{"formula": "InGaZnO4 in a low-density amorphous state at 5.24 g/cm³", "case": "O atom (neighbours Ga at 1.87 Å (which has 4 O), Zn at 2.08 Å (4 O), Zn at 2.13 Å (4 O), In at 2.19 Å (6 O)), pristine, quenched model 2, 1 eV broadening, energies calibrated against the measured ZnO peak", "xc": "r2SCAN with a full core hole", "remark": "such values missed their lab check; a learned potential made the glass", "oxygen K-edge XAS onset (0.25 Mb cross-section threshold) [eV]": 532.30, "spectral centroid Ec of the oxygen K-edge absorption in the range 528 to 548 eV [eV]": 538.33, "O K-edge XAS peak position (1st of 3 peaks) [eV]": 534.3, "photon energy of O K-edge absorption peak 2 of 3 [eV]": 536.6, "energy of the 3rd of 3 peaks in the O K-edge XAS spectrum [eV]": 538.7}